{"compound": "Fe2MnNi3", "space_group": "C2/m", "system": "-2% uniaxial strain parallel to [100]", "method": "MEAM (force field)", "E(ε) − E(0) [meV per atom]": 2.827, "uniaxial stress (tension positive) [GPa]": -3.895}
{"compound": "AlGaIn2S6", "space_group": "P-6m2", "method": "DFT (PBEsol)", "bulk modulus [GPa]": 83}